B₂Se₄Sr [No. 9] by r²SCAN -> bulk elastic modulus 31 GPa
intermetallic NbSn₂ [No. 70] by r²SCAN -> bulk elastic modulus 104 GPa
barium zinc selenide BaZnSe₂ [No. 84] by r2SCAN+rVV10 -> bulk elastic modulus 27 GPa
magnesium aluminum molybdenum sulfide Mg₂Al₃MoS₈ [No. 166] by r²SCAN -> bulk elastic modulus 87 GPa
intermetallic Ti₃Al₅ [No. 47] by r²SCAN -> bulk elastic modulus 118 GPa
barium calcium lanthanum telluride BaCa₂LaTe₄ [No. 10] by r2SCAN+rVV10 -> bulk elastic modulus 43 GPa
calcium yttrium sulfide Ca₃Y₄S₈ [No. 12] by r²SCAN -> bulk elastic modulus 68 GPa
Cs₂Cu(SeO₄)₂·4H₂O [No. 14] by r²SCAN -> bulk elastic modulus 22 GPa
C5H6NO7V3 [P21] by r2SCAN+rVV10 -> bulk elastic modulus 25 GPa
Cd₂OSe [No. 122] by r²SCAN -> bulk elastic modulus 75 GPa
ZrMnSi [Pnma] by r²SCAN -> bulk elastic modulus 128 GPa
B2 LuZn [No. 221] by r²SCAN -> bulk elastic modulus 75 GPa
Mn₂O₅P [No. 62] by r2SCAN+U -> bulk elastic modulus 110 GPa
calcium palladium arsenide CaPd₆As₄ [No. 187] by r²SCAN -> bulk elastic modulus 132 GPa
ClCuLaO₇Ta₂ [No. 123] by r²SCAN -> bulk elastic modulus 165 GPa
sodium lead iodide Na₆PbI₈ [No. 225] by r2SCAN+rVV10 -> bulk elastic modulus 16 GPa